DFT results

formula  space group  system  method  remark  energy per atom referenced to the R3m-ordered phase with 40% unlike pairs [meV atom⁻¹]
BaSrLa₂N₂O₂  R3m, No. 160  R3m order with 30% unlike pairs  BEEF-vdW  doubtful: it includes the strain energy of another functional's geometry  48.95
ZrTeFI  R3m, No. 160  R3m order with 55% unlike pairs  HSE06+D3  -  10.65